Calculated properties

[HSE06 + one-dimensional multiphonon theory] w-AlN, Al interstitial (Al_i), total spin moment of 1 μB in the +2 charge state and 0 μB in the +1 charge state (remark: one charge is never the lowest (negative U); other routes probably dominate; such values missed their lab check badly, and real capture can be far faster): electron trapping cross-section at room temperature, direct multiphonon mechanism, trap charge +2 before capture = 1.8e-15 cm², electron trapping cross-section at 150 K, direct multiphonon mechanism, trap charge +2 before capture = 2.3e-15 cm², electron trapping cross-section at 450 K, direct multiphonon mechanism, trap charge +2 before capture = 2.1e-15 cm², direct multiphonon rate coefficient for electron capture at room temperature into the defect with initial charge q = +2 = 3.9e-08 cm³/s, activation energy of the electron capture cross-section near 300 K, charge state +2 = 0.00 eV
[DD-r²SCAN + one-dimensional multiphonon theory with HSE06 coupling] wurtzite ZnO in P63mc, In on Zn's site next to interstitial H, net spin 1 μB at charge +1 and 0 μB at charge 0, in a metastable form at charge +1 (remark: one charge is never the lowest (negative U); the pair isn't bound at some charges; other routes probably dominate; depends on where the coupling is taken; such values missed their lab check badly, and real capture can be far faster): direct multiphonon hole capture cross-section at room temperature, charge state 0 = 2.3e-19 cm²
[HISS + one-dimensional multiphonon theory with HSE06 coupling] rutile TiO2 in P4_2/mnm, Pd substitutional on Ti (Pd_Ti), total spin moment of 1 μB in the -1 charge state and 2 μB in the -2 charge state (remark: depends on the cell's size; from an extrapolated curve; other routes probably dominate; such values missed their lab check badly, and real capture can be far faster): electron trapping cross-section at room temperature, direct multiphonon mechanism, trap charge -1 before capture = 3e-18 cm²
[DD-r²SCAN + one-dimensional multiphonon theory with HSE06 coupling] rutile SnO2 in P42/mnm, Al on Sn's site, net spin 1 μB at charge 0 and 0 μB at charge -1 (remark: the carrier changes its orbital on the way; from an extrapolated curve; near or past the s-wave limit, so it only shows fast capture; such values missed their lab check badly, and real capture can be far faster): direct multiphonon hole capture cross-section at room temperature, charge state -1 = 2.7e-12 cm²